- Si-terminated (100) surface of fluorite CoSi₂ after random deposition of 15.9 O atoms/nm² and annealing, ensemble average over 2 supercells, each 113 Å² in surface area: r²SCAN (remark: the bare face reconstructs in this cell) mean Co–O bond distance across the interface between added atoms and substrate 2.04 Å, mean Si–O bond distance across the interface between added atoms and substrate 1.68 Å